First-principles data

P6/mmm YGa2(0001) on Fm-3m PbS(111) by r2SCAN+rVV10 (remark: this method failed a lab check: work of separation) → separation work 2.39 J/m²
orthorhombic Sc2S3 (001)/orthorhombic CuSbS2 (001) heterojunction by r2SCAN+rVV10 with HSE06 band edges → barrier height for holes going from the film to the substrate -0.64 eV, barrier height for electrons going from the substrate to the film -0.34 eV
film of TiNi2Ga on GaN (000-1) by r2SCAN with HSE06 band edges (remark: this method failed its lab check) → Schottky barrier to the conduction band 1.13 eV, Schottky barrier to the valence band 2.02 eV
cubic NiMnSb (111)/rhombohedral MoS2 (0001) interface by r2SCAN+rVV10 with HSE06 band edges (remark: this method failed a lab check: a barrier's change between two metals on one substrate) → Schottky barrier to the conduction band 0.50 eV, Schottky barrier to the valence band 0.91 eV